Calculations on the (221) surface of tetragonal PrIn₂Sn intermetallic (P4/mmm, #123) with r²SCAN yield a work function of 3.76 eV.